Relaxed structures from a DFT study of C on P's site at the Ga core of the 30° Shockley partial in GaP (F-43m)

They can include metastable forms and reference structures, such as a clean host or a free molecule. Learned potentials proposed many of the starting structures, and made any amorphous part.

The defect in the dipole's cell (CGa288P287, charge +1), relaxed in r2SCAN:
576
Lattice="20.6184 -18.908 0.9328 19.5518 18.908 -0.8187 0 0 15.4207" pbc="T T T"
P 12.015 9.041 -0.342
P 16.538 5.896 -0.173
Ga 25.485 6.674 -0.162
P 18.743 9.033 -0.158
P 25.421 9.025 -0.193
Ga 14.26 9.819 -0.226
Ga 20.973 9.812 -0.15
Ga 27.645 9.784 -0.244
P 14.284 12.19 -0.205
P 21.078 2.745 -0.056
Ga 16.6 3.539 -0.106
Ga 23.292 3.537 -0.078
P 23.255 5.892 -0.127
Ga 18.77 6.674 -0.14
P 20.971 12.173 -0.122
Ga 16.529 12.968 -0.133
Ga 23.194 12.953 -0.147
P 16.586 15.333 -0.052
P 23.212 15.314 -0.079
Ga 18.833 16.131 -0.026
P 12.473 -0.447 0.142
P 18.978 -0.398 0.074
Ga 14.628 0.394 0.057
Ga 21.194 0.389 0.064
Ga 25.838 -2.75 0.243
Ga 12.494 -2.814 0.279
P 28.166 -6.676 0.393
P 30.42 -3.459 0.392
Ga 10.317 -6.067 0.452
Ga 30.405 -5.857 0.484
P 10.347 -3.751 0.455
P 8.08 -6.771 0.58
Ga 5.866 -2.799 0.683
Ga 32.688 -2.756 0.781
P 5.905 -0.419 0.819
Ga 3.757 0.419 0.922
P 32.94 -0.378 1.104
P 39.626 -0.407 1.056
Ga 37.426 0.407 1.109
P 4.057 2.768 1.149
Ga 6.329 3.536 1.216
P 6.382 5.9 1.318
Ga 33.2 3.666 1.392
Ga 30.972 0.706 1.545
P 33.142 5.989 1.517
Ga 8.638 6.653 1.501
P 9.213 -0.606 1.613
P 10.986 2.693 1.625
P 30.973 2.982 1.64
Ga 10.893 9.847 1.561
Ga 13.215 3.526 1.735
P 13.163 5.889 1.66
Ga 15.403 6.675 1.74
P 15.386 9.039 1.715
P 28.765 9.005 1.663
Ga 24.31 9.806 1.743
P 17.727 2.746 1.845
Ga 26.604 3.575 1.791
P 19.891 5.889 1.795
P 26.626 5.919 1.76
Ga 22.117 6.671 1.789
P 22.085 9.029 1.774
Ga 17.624 9.818 1.767
P 17.637 12.181 1.796
P 24.298 12.164 1.763
Ga 19.871 12.965 1.815
P 24.413 2.751 1.854
Ga 19.95 3.532 1.857
Ga 28.91 6.63 1.883
P 19.917 15.328 1.892
Ga 22.147 16.126 1.877
P 15.654 -0.402 2.037
P 22.348 -0.401 1.994
P 28.998 -0.369 1.984
Ga 11.305 0.369 1.995
Ga 17.864 0.391 1.998
Ga 24.559 0.401 1.969
P 18.009 -16.136 2.107
Ga 20.237 -15.34 2.08
P 20.241 -3.542 2.114
Ga 15.778 -2.762 2.136
Ga 22.464 -2.757 2.12
P 20.29 -12.98 2.16
Ga 15.821 -12.173 2.23
Ga 22.524 -12.196 2.172
P 15.86 -9.823 2.243
P 22.55 -9.833 2.202
Ga 24.787 -9.052 2.248
Ga 18.081 -9.043 2.202
P 18.067 -6.686 2.188
P 24.785 -6.684 2.225
Ga 20.29 -5.902 2.175
P 13.574 -3.566 2.223
P 26.995 -3.524 2.212
Ga 13.61 -5.927 2.264
Ga 27.022 -5.898 2.296
Ga 9.191 -2.895 2.306
Ga 29.237 -2.735 2.269
P 29.277 -9.871 2.395
Ga 11.41 -9.081 2.386
P 11.405 -6.731 2.399
P 31.529 -6.675 2.448
Ga 6.964 -5.972 2.509
Ga 33.779 -5.918 2.643
P 6.976 -3.617 2.557
Ga 7.213 0.384 2.626
P 33.822 -3.541 2.718
Ga 36.09 -2.774 2.81
P 2.727 -0.412 2.854
Ga 0.531 0.404 2.907
P 36.261 -0.403 3.007
Ga 34.09 0.469 3.068
P 7.499 2.704 3.132
P 34.239 2.814 3.305
Ga 31.784 6.626 3.443
Ga 9.78 3.439 3.478
Ga 29.833 3.981 3.55
P 9.774 5.83 3.461
C 29.872 5.977 3.531
P 12.015 9.038 3.515
Ga 12.014 6.656 3.563
Ga 14.257 9.824 3.629
Ga 27.654 9.826 3.575
P 14.275 12.198 3.65
P 14.353 2.74 3.705
P 27.753 2.846 3.717
P 16.532 5.889 3.683
P 23.236 5.893 3.716
Ga 18.767 6.671 3.716
Ga 25.459 6.671 3.667
P 18.743 9.032 3.697
P 25.429 9.033 3.654
Ga 20.974 9.815 3.704
P 20.982 12.178 3.731
Ga 16.521 12.97 3.722
Ga 23.209 12.964 3.706
P 21.077 2.743 3.793
Ga 16.59 3.528 3.753
Ga 23.286 3.539 3.772
P 16.568 15.336 3.802
P 23.257 15.33 3.774
Ga 18.813 16.129 3.828
P 19.008 -0.406 3.917
P 25.683 -0.378 3.927
Ga 14.477 0.389 3.934
Ga 21.213 0.388 3.902
Ga 27.861 0.501 3.878
P 21.33 -16.139 4.001
Ga 23.572 -15.343 4.016
Ga 19.112 -2.765 4.03
P 12.233 -0.42 4.039
Ga 16.917 -15.327 4.05
P 16.949 -12.97 4.125
P 23.636 -12.983 4.103
Ga 19.177 -12.188 4.094
P 19.198 -9.827 4.125
Ga 21.427 -9.045 4.126
P 21.417 -6.682 4.111
Ga 16.94 -5.921 4.116
Ga 23.65 -5.901 4.138
P 16.899 -3.559 4.058
P 23.607 -3.535 4.069
Ga 12.441 -2.775 4.137
Ga 25.84 -2.743 4.107
Ga 25.88 -12.207 4.169
P 25.912 -9.838 4.189
Ga 14.718 -9.09 4.181
P 14.725 -6.724 4.173
P 12.509 -9.912 4.264
Ga 28.155 -9.06 4.297
P 28.165 -6.678 4.252
Ga 10.262 -5.905 4.312
Ga 30.406 -5.869 4.347
P 10.223 -3.512 4.324
P 30.423 -3.473 4.267
P 8.066 -6.727 4.423
Ga 5.939 -2.799 4.533
Ga 32.69 -2.753 4.646
P 6.184 -0.429 4.629
Ga 3.938 0.392 4.744
P 39.554 -0.407 4.911
P 32.921 -0.375 4.966
Ga 37.355 0.411 4.969
P 4.088 2.755 4.995
Ga 6.347 3.525 5.057
P 6.392 5.893 5.162
Ga 28.918 6.63 5.208
Ga 33.189 3.654 5.278
P 33.14 5.982 5.29
Ga 8.642 6.653 5.35
Ga 30.943 0.7 5.412
P 30.95 2.979 5.419
Ga 10.893 9.847 5.418
P 10.945 2.669 5.506
P 13.152 5.873 5.52
P 28.766 9.003 5.454
Ga 13.196 3.503 5.6
Ga 26.587 3.586 5.63
P 26.634 5.927 5.556
Ga 15.395 6.666 5.595
Ga 22.117 6.668 5.641
P 15.383 9.034 5.567
P 22.084 9.026 5.627
Ga 17.622 9.815 5.619
Ga 24.308 9.801 5.585
P 17.638 12.179 5.645
P 24.293 12.158 5.622
P 17.732 2.746 5.697
P 24.399 2.753 5.706
Ga 19.954 3.531 5.71
P 19.892 5.888 5.65
Ga 19.872 12.966 5.664
P 19.921 15.33 5.734
Ga 22.152 16.131 5.715
P 15.675 -0.408 5.833
P 22.317 -0.405 5.849
P 28.976 -0.375 5.848
Ga 17.879 0.39 5.818
Ga 24.516 0.401 5.828
Ga 20.223 -15.339 5.936
P 17.991 -16.135 5.965
P 20.282 -12.98 6.013
Ga 22.517 -12.192 6.028
P 18.063 -6.687 6.046
Ga 20.286 -5.905 6.032
P 13.578 -3.572 6.042
P 20.234 -3.546 5.972
Ga 15.78 -2.766 5.973
Ga 22.456 -2.761 5.976
Ga 11.178 0.36 6.045
Ga 15.819 -12.174 6.051
P 15.857 -9.824 6.099
P 22.546 -9.831 6.057
Ga 24.784 -9.053 6.105
Ga 18.079 -9.045 6.056
P 24.782 -6.686 6.081
Ga 13.614 -5.932 6.098
P 26.989 -3.527 6.073
Ga 29.232 -2.741 6.14
P 29.279 -9.872 6.248
Ga 11.41 -9.084 6.172
P 11.408 -6.735 6.186
Ga 27.019 -5.901 6.155
P 31.529 -6.676 6.309
Ga 6.958 -5.983 6.374
Ga 9.16 -2.893 6.373
Ga 33.776 -5.908 6.503
P 6.953 -3.633 6.452
P 33.813 -3.531 6.588
P 2.752 -0.404 6.639
Ga 36.081 -2.768 6.67
Ga 0.547 0.404 6.705
Ga 7.084 0.402 6.681
P 36.223 -0.398 6.879
Ga 34.026 0.45 7.002
P 7.461 2.732 7.009
P 9.157 -0.6 7.061
P 34.225 2.8 7.178
Ga 9.757 3.458 7.348
P 9.766 5.842 7.319
P 29.855 5.987 7.318
Ga 32.079 6.727 7.273
Ga 29.862 3.658 7.426
Ga 12.011 6.659 7.42
P 12.015 9.04 7.37
Ga 27.647 9.78 7.395
P 16.538 5.896 7.537
Ga 25.484 6.673 7.49
P 25.423 9.025 7.503
Ga 14.259 9.823 7.482
P 14.282 12.194 7.499
P 14.376 2.739 7.558
P 27.695 2.79 7.559
Ga 16.601 3.538 7.604
Ga 23.287 3.537 7.631
P 23.254 5.891 7.561
Ga 18.771 6.673 7.57
P 18.743 9.033 7.551
Ga 20.973 9.812 7.557
P 20.971 12.173 7.586
Ga 16.528 12.969 7.573
Ga 23.194 12.953 7.56
P 16.585 15.334 7.647
P 23.212 15.314 7.63
Ga 27.8 0.449 7.73
P 21.075 2.744 7.652
Ga 18.831 16.132 7.677
P 21.336 -16.14 7.844
P 18.975 -0.399 7.778
P 25.627 -0.402 7.765
Ga 14.63 0.393 7.766
Ga 21.19 0.387 7.764
Ga 16.9 -15.331 7.911
Ga 23.578 -15.347 7.858
P 23.638 -12.986 7.948
Ga 19.163 -12.193 7.945
P 16.888 -3.544 7.915
P 23.591 -3.549 7.923
Ga 19.104 -2.757 7.886
P 12.474 -0.447 7.852
P 16.931 -12.974 7.968
Ga 25.885 -12.217 8.017
P 19.194 -9.833 7.979
P 25.912 -9.846 8.042
Ga 21.422 -9.052 7.982
Ga 14.739 -9.048 8.036
P 14.723 -6.69 8.03
P 21.411 -6.691 7.965
Ga 16.941 -5.904 7.973
Ga 23.641 -5.91 7.993
Ga 12.495 -2.814 7.986
Ga 25.816 -2.756 7.964
P 12.521 -9.823 8.112
P 28.164 -6.681 8.108
P 30.426 -3.467 8.129
Ga 28.155 -9.063 8.151
Ga 10.318 -6.067 8.154
Ga 30.404 -5.86 8.204
P 10.347 -3.751 8.164
P 8.081 -6.774 8.264
Ga 5.866 -2.799 8.393
Ga 32.694 -2.704 8.523
P 5.904 -0.42 8.527
Ga 3.756 0.419 8.627
P 39.618 -0.404 8.746
Ga 37.413 0.405 8.796
P 32.845 -0.349 8.893
P 4.057 2.768 8.858
Ga 6.328 3.536 8.926
P 6.381 5.899 9.029
Ga 33.158 3.624 9.145
P 33.194 5.964 9.182
Ga 8.637 6.653 9.212
P 9.213 -0.608 9.325
P 10.987 2.692 9.336
P 30.948 2.897 9.324
Ga 28.764 6.736 9.295
P 28.748 9.075 9.336
Ga 10.893 9.848 9.273
Ga 13.216 3.526 9.446
P 13.165 5.889 9.372
P 26.566 5.909 9.437
Ga 15.405 6.675 9.45
P 15.387 9.04 9.422
Ga 24.312 9.805 9.442
Ga 26.607 3.554 9.509
P 19.9 5.89 9.504
Ga 22.129 6.669 9.491
P 22.088 9.027 9.481
Ga 17.626 9.818 9.476
P 17.637 12.182 9.503
P 24.3 12.162 9.47
Ga 19.871 12.966 9.524
P 28.88 -0.394 9.641
P 17.73 2.748 9.556
P 24.405 2.749 9.565
Ga 19.954 3.532 9.569
P 19.916 15.329 9.598
Ga 22.146 16.125 9.585
P 15.659 -0.4 9.747
P 22.316 -0.406 9.703
Ga 11.306 0.368 9.705
Ga 17.871 0.393 9.709
Ga 24.516 0.394 9.685
P 18.002 -16.138 9.811
Ga 20.23 -15.342 9.785
P 20.233 -3.546 9.823
Ga 15.781 -2.759 9.845
Ga 22.453 -2.763 9.831
P 20.282 -12.983 9.862
Ga 15.857 -12.176 9.924
Ga 22.518 -12.201 9.879
P 22.544 -9.839 9.911
Ga 18.084 -9.043 9.91
P 18.066 -6.686 9.897
P 24.774 -6.696 9.935
Ga 20.288 -5.905 9.885
P 13.576 -3.562 9.932
P 26.968 -3.544 9.925
Ga 30.93 0.64 9.944
P 15.864 -9.822 9.95
Ga 24.78 -9.06 9.958
Ga 13.614 -5.921 9.971
Ga 27.008 -5.909 10.008
Ga 9.192 -2.897 10.015
Ga 29.194 -2.72 9.972
P 29.277 -9.872 10.106
Ga 11.423 -9.075 10.073
P 11.407 -6.725 10.105
P 31.533 -6.676 10.161
Ga 6.969 -5.984 10.208
P 6.978 -3.627 10.264
Ga 7.21 0.383 10.338
Ga 33.784 -5.917 10.352
P 33.839 -3.55 10.426
Ga 36.105 -2.777 10.518
P 2.726 -0.412 10.558
Ga 0.53 0.404 10.604
P 36.329 -0.416 10.711
Ga 34.144 0.379 10.788
P 7.497 2.703 10.842
P 34.249 2.762 11.016
Ga 32.092 6.731 11.132
Ga 9.779 3.438 11.189
P 9.773 5.829 11.171
P 29.855 6.029 11.25
P 12.016 9.037 11.225
Ga 29.884 3.712 11.266
Ga 12.013 6.656 11.274
Ga 14.259 9.82 11.339
Ga 27.64 9.827 11.287
P 14.355 2.741 11.416
P 27.731 2.764 11.425
P 16.538 5.89 11.394
P 23.241 5.892 11.427
Ga 18.775 6.671 11.426
Ga 25.458 6.684 11.376
P 18.746 9.033 11.407
P 25.423 9.038 11.366
Ga 20.978 9.814 11.414
P 14.28 12.191 11.357
P 20.983 12.178 11.441
Ga 16.524 12.966 11.433
Ga 23.212 12.962 11.416
P 21.081 2.745 11.509
Ga 16.592 3.529 11.464
Ga 23.293 3.535 11.488
P 16.578 15.329 11.513
P 23.256 15.328 11.483
Ga 18.819 16.127 11.539
P 19.01 -0.401 11.634
P 25.612 -0.406 11.641
Ga 14.48 0.39 11.645
Ga 21.215 0.39 11.624
Ga 27.801 0.388 11.582
P 21.329 -16.138 11.707
Ga 23.57 -15.344 11.724
Ga 19.117 -2.759 11.743
P 12.236 -0.42 11.75
Ga 16.905 -15.337 11.759
P 16.958 -12.977 11.834
P 23.632 -12.983 11.812
Ga 19.181 -12.192 11.804
P 19.196 -9.831 11.835
Ga 21.424 -9.05 11.836
P 21.41 -6.69 11.821
Ga 16.954 -5.905 11.827
Ga 23.64 -5.912 11.848
P 23.587 -3.552 11.78
P 16.904 -3.548 11.77
Ga 12.442 -2.774 11.847
Ga 25.811 -2.758 11.817
Ga 25.877 -12.206 11.879
P 25.912 -9.838 11.899
Ga 14.758 -9.048 11.891
P 14.739 -6.695 11.884
P 12.546 -9.838 11.974
Ga 28.156 -9.056 12.006
P 28.169 -6.674 11.959
Ga 10.265 -5.906 12.023
Ga 30.409 -5.843 12.049
P 10.224 -3.513 12.034
P 30.439 -3.449 11.959
P 8.067 -6.728 12.134
Ga 5.941 -2.808 12.242
P 6.181 -0.435 12.339
Ga 32.731 -2.739 12.355
Ga 31.013 0.637 12.441
Ga 3.934 0.39 12.453
P 39.585 -0.411 12.622
P 33.064 -0.41 12.732
Ga 37.397 0.407 12.674
P 4.086 2.754 12.704
Ga 6.345 3.525 12.767
P 6.39 5.893 12.872
Ga 33.192 3.631 12.963
P 33.206 5.97 13.038
P 30.999 2.88 13.138
Ga 8.641 6.654 13.059
Ga 10.893 9.851 13.125
P 10.944 2.668 13.216
P 13.153 5.872 13.23
Ga 28.766 6.738 13.234
P 28.749 9.077 13.209
Ga 13.195 3.502 13.31
Ga 26.612 3.553 13.34
P 26.568 5.909 13.303
Ga 15.397 6.666 13.304
P 15.384 9.033 13.278
P 22.086 9.026 13.341
Ga 17.624 9.814 13.331
Ga 24.31 9.802 13.308
P 24.294 12.157 13.335
P 17.734 2.748 13.409
P 24.41 2.749 13.424
Ga 19.956 3.533 13.423
P 19.901 5.89 13.364
Ga 22.13 6.669 13.361
P 17.639 12.178 13.358
Ga 19.873 12.965 13.376
P 19.922 15.329 13.448
Ga 22.152 16.13 13.428
P 15.677 -0.405 13.546
P 29.084 -0.336 13.483
Ga 17.881 0.393 13.533
Ga 20.227 -15.338 13.645
P 22.322 -0.404 13.577
Ga 24.525 0.395 13.558
P 18.001 -16.136 13.67
P 20.283 -12.978 13.728
Ga 22.517 -12.191 13.74
Ga 20.29 -5.903 13.744
P 20.236 -3.543 13.686
Ga 15.782 -2.763 13.686
Ga 22.457 -2.761 13.691
Ga 15.867 -12.171 13.78
P 15.868 -9.818 13.813
P 22.547 -9.83 13.768
Ga 24.785 -9.051 13.815
Ga 18.088 -9.04 13.77
P 18.067 -6.683 13.759
P 24.784 -6.684 13.79
Ga 13.618 -5.925 13.813
P 13.579 -3.567 13.754
P 26.996 -3.523 13.771
Ga 29.227 -2.682 13.804
Ga 11.177 0.359 13.755
Ga 11.424 -9.077 13.906
P 11.409 -6.73 13.899
Ga 27.022 -5.893 13.858
P 29.279 -9.871 13.958
P 31.53 -6.671 14.012
Ga 6.962 -5.993 14.096
Ga 9.16 -2.894 14.085
Ga 33.784 -5.923 14.213
P 6.954 -3.641 14.166
P 33.836 -3.555 14.292
Ga 36.099 -2.774 14.383
P 2.755 -0.405 14.356
Ga 0.551 0.404 14.426
Ga 7.081 0.401 14.39
P 36.307 -0.409 14.601
Ga 34.135 0.447 14.647
P 7.46 2.732 14.719
P 9.156 -0.601 14.769
P 34.253 2.798 14.87
P 9.765 5.843 15.028
Ga 32.088 6.73 14.991
Ga 9.756 3.458 15.057
Ga 29.897 3.65 15.074
Ga 12.01 6.66 15.128
P 29.872 5.983 15.167
P 14.375 2.739 15.269
P 27.728 2.794 15.28
Ga 27.899 0.452 15.371
P 25.703 -0.393 15.483
P 21.337 -16.139 15.557
Ga 16.919 -15.326 15.618
Ga 23.579 -15.347 15.57
P 16.889 -3.542 15.628
P 23.607 -3.54 15.635
Ga 19.106 -2.755 15.599
P 16.942 -12.97 15.706
P 23.64 -12.985 15.66
Ga 19.172 -12.189 15.668
Ga 25.886 -12.215 15.728
P 19.199 -9.829 15.693
Ga 14.741 -9.046 15.748
Ga 21.428 -9.046 15.694
P 14.725 -6.688 15.743
P 21.418 -6.685 15.677
Ga 16.942 -5.902 15.684
Ga 23.65 -5.903 15.702
P 12.524 -9.82 15.836
P 25.914 -9.843 15.753
Ga 28.157 -9.06 15.86
